First-principles data

PBEsol run on a single V adatom on Cu(110) (remark: the same calculation in r2SCAN+rVV10 missed its lab check on barriers; the adatom is metastable, as it's lower once it enters or rearranges the surface) finished: hopping diffusion barrier in the easiest direction = 0.179 eV, hopping diffusion barrier in the second easiest direction = 1.561 eV, barrier for exchange with a surface atom = 0.254 eV